Computed values

SCAN run on PbO2 in Fm-3m finished: electronic DOS in a window of about ±0.2 eV centered on the Fermi energy = 0.257 states/eV per atom, mean magnitude of the group velocity on the Fermi surface = 2.128 10⁵ m/s
SOGGA run on orthorhombic Al₃Co₂Cu₃ in Pmmm, No. 47 finished: electronic DOS in a window of about ±0.2 eV centered on the Fermi energy = 0.506 states/eV per atom, degree of spin polarisation around EF = 1.44 %, maximum site-projected spin moment = 0.346 Bohr magnetons
GGA-PBEsol run on La2Fe3ZnSb4 in P-4m2 finished: electronic DOS in a window of about ±0.2 eV centered on the Fermi energy = 0.890 states/eV per atom, degree of spin polarisation around EF = -33.62 %, maximum site-projected spin moment = 2.284 Bohr magnetons
r2SCAN+D3(BJ) run on hexagonal S₂V in P6̄m2, No. 187, same cell size and shape as MoS₂ finished: electronic DOS in a window of about ±0.2 eV centered on the Fermi energy = 0.133 states/eV per atom, degree of spin polarisation around EF = -65.89 %, maximum site-projected spin moment = 1.029 Bohr magnetons
GFN1-xTB (tight binding) run on monoclinic CSi in P2₁/m, No. 11, at a pressure of 2.5 GPa finished: electronic DOS in a window of about ±0.2 eV centered on the Fermi energy = 0.185 states/eV per atom
HSE run on rhombohedral In₂Ta₃ in R3̄m, No. 166, at a pressure of 2 GPa finished: electronic DOS in a window of about ±0.2 eV centered on the Fermi energy = 0.419 states/eV per atom
r²SCAN run on trigonal Al₂AsGa₂N₃ in P3m1, No. 156 finished: electronic DOS in a window of about ±0.2 eV centered on the Fermi energy = 0.091 states/eV per atom
GGA-PBEsol run on trigonal NSc₆ in P3̄1m, No. 162, same cell size and shape as Sc₆O finished: electronic DOS in a window of about ±0.2 eV centered on the Fermi energy = 1.560 states/eV per atom